DFT results

| compound | symmetry | theory | electron-phonon coupling strength | percentage of the electron-phonon coupling constant λ from the three lowest branches [%] | superconducting transition temperature [K] | superconducting critical temperature Tc (anisotropic calculation) [K] | γ (with electron-phonon mass enhancement) [mJ/(K² mol of formula units)] | N_↑(EF) + N_↓(EF) [per eV per atom] |
|---|---|---|---|---|---|---|---|---|
| Pd5TlP | P4/mmm | PBEsol+SOC | 0.12 | 32 | 0.00 | 0.00 | 2.6 | 0.14 |